Computed values

Al6N5P [P3m1], +1% biaxial strain in the (0001) plane; PET-MAD-S 1.6 (machine-learned potential); strain-induced change in total energy 2.285 meV atom⁻¹; average of the two in-plane principal stresses (tension taken as positive) 3.065 GPa
TaWCo6 [P-6m2], +1.2% uniaxial strain along [11-20]; EAM (force field); strain-induced change in total energy -2.760 meV atom⁻¹; σ (uniaxial, tension positive) -3.212 GPa
Cs2Pt3S2Se2 [Fmm2], +1.5% uniaxial strain along [100]; SevenNet-l3i5 (machine-learned potential); strain-induced change in total energy 0.588 meV atom⁻¹; σ (uniaxial, tension positive) 0.425 GPa
zinc metavanadate (ZnV$_2$O$_6$) [C2], +1.5% biaxial strain parallel to (001); PBEsol; strain-induced change in total energy 1.529 meV atom⁻¹; average of the two in-plane principal stresses (tension taken as positive) 1.238 GPa